Q: What does AM05 give for trigonal MoZrCrN3 in P3m1 (cell parameters taken from HfZrCrN3)?
A: The theoretical energy gap is 0.00 eV.

Q: What does DFT (PBE) give for CuAu-ordered In0.5Ga0.5Sb?
A: The atomic volume is 33.7 Å³/atom.